amorphous Ga-Zn oxide (Ga:Zn = 1:1), O atom (bonded to 1 Ga and 3 Zn; 2.87 Å from the defect) at an O vacancy holding one H (charge -1; as H on metal; the missing O was bonded to 2 Ga and 1 Zn; nearest metals Ga at 1.4 Å, Ga at 2.0 Å, Zn at 2.0 Å, Ga at 3.3 Å and Ga at 3.5 Å) / HSE06 on r2SCAN geometries (remark: such values missed their lab check; a learned potential made the glass; metals trap two of the electrons; includes a lasting rearrangement of the glass) / ¹⁷O quadrupole coupling constant (C_Q) -3.83 MHz
alpha-Al2O3 in R-3c, Cl on O's site next to Ge on Al's site, in its lowest form at each charge / DD-r2SCAN (remark: not checked against measurements) / V_rel (q = -1, EF = VBM) 25.0 Å3 / relaxation volume for q = -1, EF at the CBM 16.9 Å3
clean Au(111), ordered monolayer of the amine C10H6F17N (R-NH2 → RNH2*, R = 1H,1H,2H,2H-perfluorodecyl), 2.75 molecules per nm², 1 per cell / optB88-vdW on rev-vdW-DF2 geometries (remark: not checked against measurements; noisy by about 0.05 eV; without the herringbone reconstruction) / φ (uncoated substrate) 5.49 eV
F-43m InP containing 3.1×10²⁰ cm⁻³ of C_In defects (1.56% of In sites), periodic array of neutral dopants, at the undoped r2SCAN+rVV10 lattice, site symmetry 3m, no spin-orbit coupling / TASK on r2SCAN geometries (remark: not checked against measurements; another form is close in energy, and other methods may prefer it) / calculated average energy above Ev of the dopant-induced gap band in the minority-spin channel 1.36 eV / calculated onset of the impurity band in the gap (minority spin, VBM set to zero) 1.26 eV / calculated height of the minority-spin in-gap dopant band top above the VB edge 1.40 eV / percentage occupancy of the spin-down (minority) impurity band in the gap 0.0 % / C contribution to the minority-spin impurity band in the band gap 29 % / proportion of the impurity-induced minority-spin gap states on the carbon atom's nearest neighbours 16 %
dried amorphous SiO2, with strained, exposed Si and 1.4 free OH per nm², reaction O-H* + WF6 → O-WF5* + HF (first ligand exchange), 1.45 nm² cell / transition-state theory on r2SCAN+rVV10 (remark: this method missed its lab check on barriers; one patch of a glass that a learned potential made) / log10 reaction rate (s⁻¹ per free site, from the gas, 1 Torr, 100 °C) -2.5 / log10 reaction rate (s⁻¹ per free site, from the gas, 1 Torr, 200 °C) -1.8 / log10 reaction rate (s⁻¹ per free site, from the gas, 1 Torr, 300 °C) -1.3 / log10 reaction rate (s⁻¹ per free site, from the gas, 1 Torr, 400 °C) -1.0
F-43m AlAs containing 3.4×10²⁰ cm⁻³ of S_As defects (1.56% of As sites), periodic array of neutral dopants, at the undoped r2SCAN lattice, no spin-orbit coupling / HSE06 on r2SCAN geometries (remark: this method missed its lab check) / Fermi level with the valence band maximum set to zero 2.286 eV / m*e,opt 0.364 m₀ / intraband plasma frequency 1.14 eV
the aqueous cleavage of the Si-Si bond of SiH2(NH2)-SiH3 (a cluster model of silicon-rich nitride) by OH⁻, 3 further explicit waters, etchant at 1 mol/L, associative path / r2SCAN-D4/SMD//B3LYP-D4 (remark: this method missed its lab check) / free energy of the pre-reaction complex with respect to the isolated reactants at 25 °C 25.5 kJ/mol / G_rel of the Si–O bond-forming, H-transfer transition state TS1 (25 °C, zero at separated reactants) 32.4 kJ/mol / relative Gibbs energy of intermediate 1 (adduct, 25 °C, separated reactants = 0) 15.1 kJ/mol / relative Gibbs energy of TS2 (Si-Si cleavage, 25 °C, separated reactants = 0) 33.4 kJ/mol / G_rel of intermediate 2 after bond scission and attachment of a new group to the center (25 °C, reference: separated reactants) -0.9 kJ/mol / Gibbs energy ΔG of transition state 3 (hydrogen transfer step) with respect to infinitely separated reactants at 25 °C -5.0 kJ/mol
isolated Co adatom on a pseudomorphic Cu monolayer on Ir(111) / transition-state theory on RPBE with r2SCAN+rVV10's prefactor (remark: not checked against measurements; the search for paths was incomplete; the added element's arrangement is assumed; the prefactor is assumed, and may be tenfold off) / exchange rate per path with a surface atom at 25 °C 820 s⁻¹ / exchange rate per path with a surface atom at 100 °C 66000 s⁻¹ / exchange rate per path with a surface atom at 250 °C 1e+07 s⁻¹ / exchange rate per path with a surface atom at 400 °C 1.6e+08 s⁻¹
germanium vacancy close to the interface between SiO2 and Si0.75Ge0.25(001) strained to the Si lattice constant, 4.7 Å into the Si0.75Ge0.25 from interface 2, at a site bonded to 1 Ge + 3 Si, Fermi level at the VBM of Si0.75Ge0.25, against Ge / r²SCAN (remark: one site in one model; the defect moves or rebonds away from this site; not converged with the cell's size; not checked against measurements) / formation energy (q = -1) 3.56 eV
Ge-I, (P(Ge) + V(Ge)) complex, at the measured lattice, charge -2, spin 1/2, about Cs symmetry, nucleus: Ge with 4 Ge at 2.46 to 2.53 Å, 2.53 Å from the atom with the most spin, mean of 2 alike / PBEsol on HSE06 geometries (remark: probably depends on the cell's size; sensitive to the k-mesh; the isotropic part lacks core polarization) / isotropic component of the germanium-73 hyperfine tensor -21.2 MHz / ⁷³Ge anisotropic hf coupling A_aniso (A∥ = A_iso + 2A_aniso) -2.65 MHz
wurtzite AlN co-doped with Ca (8.33% of cation sites) and Hf (8.33% of cation sites), (0001) film at -2% biaxial strain, one quasi-random Al40Ca4Hf4N48 cell, uniform polarization reversal through the layered hexagonal structure / r2SCAN+rVV10 (remark: this method missed its lab check; real films switch at far lower fields) / intrinsic coercive field from the maximum slope of the switching path, forward 41.1 MV/cm / ideal coercive field from the steepest point of the switching energy profile, backward 39.3 MV/cm
Ta-doped Σ9 (114)[1-10] symmetric tilt grain boundary in fcc Rh, substituting for Rh, 3.26 solute atoms per nm² / LAK + Landauer transport (remark: the same calculation in r2SCAN missed its lab check on pure metals' clean boundaries; may not be converged) / ΔRA relative to the clean boundary 0.136 fΩ m² / RA 0.535 fΩ m² / mean electron reflectivity 56.1 % / Landauer conductance per unit area 1.049 ×10¹⁵ S/m²
loss of H⁺ and H2O from [Co(C2H6O7P2)(H2O)4]⁺ to give [Co(C2H5O7P2)(H2O)3] in water, ligand, in any protonation state: 1-hydroxyethane-1,1-diphosphonate / PBE0-D3(BJ)/SMD//B3LYP-D4 with no outer waters and a literature proton hydration energy (remark: the same calculation in ωB97M-V/SMD missed its lab check; the method's mean absolute error on like measurements is 4.1 log units; a ligand is largely a radical, so the oxidation state is only formal) / −log Ka at 25 °C -7.4
reaction AlH2(dmap)* → AlH(dmap)* + H* on Ni(111), dmap: 1-dimethylamino-2-propoxide / harmonic transition-state theory on r2SCAN+rVV10//rev-vdW-DF2 (remark: the same calculation in rev-vdW-DF2 missed its lab check on barriers; no saddle, as the path falls straight to the products; further bonds break past the saddle) / decadic logarithm of the forward rate coefficient in s⁻¹ at 200 °C 8.4 / decadic logarithm of the forward rate coefficient in s⁻¹ at 300 °C 9.2 / decadic logarithm of the forward rate coefficient in s⁻¹ at 400 °C 9.8 / log10 γ at 300 °C, γ = reaction probability per gas-surface collision 0.0
hydroxylated rutile SnO2 (110) surface (4.7 terminal OH/nm², 4.7 bridging OH/nm²) after Br substitution of 7.0 OH/nm², reaction OH(surface) + HBr(g) → Br(surface) + H2O(g), 1.29 nm² cell / HSE06//r2SCAN+rVV10 (remark: not checked against measurements; sensitive to the slab's thickness) / cumulative average reaction energy up to this coverage, starting from zero -0.11 eV / coverage-averaged reaction energy, 4.7 nm⁻² → this coverage 0.23 eV
reactant complex of the gas-phase protolysis MoCp2Cl2 + HI → MoCp2ClI + HCl, singlet / ωB97X-D3(BJ) / r(Mo–Cl) of the scissile bond 2.45 Å / Mo-Cl MBO (bond broken on reaction) 0.82 / r(H–I) of the scissile bond 1.66 Å / H-I MBO (bond broken on reaction) 0.84 / separation of the molybdenum and iodine atoms between which the reaction forms a bond 4.54 Å / Mayer bond order of the new Mo–I bond made by the reaction 0.02